When monoclinic CuGaIBr3 (Cm) is calculated with PET-OMAD-S (machine-learned potential) (remark: doubtful: it includes the strain energy of another functional's geometry), the energy of mixing from CuGaBr4 and CuGaI4 in the C2/m structure is 9.240 meV/atom.